Calculated properties

Calculations on the third transition state in the aqueous cleavage of the P-F bond of [PH(O)2-F]⁻ by acid hydrolysis with H3O⁺ (3 further explicit waters, etchant at 1 mol/L, associative path; at this point: P-F breaks and 2 H transfers) with B3LYP-D4/C-PCM yield a d(P–F) for the bond to the leaving group of 2.082 Å and an imaginary frequency magnitude of 137 cm⁻¹.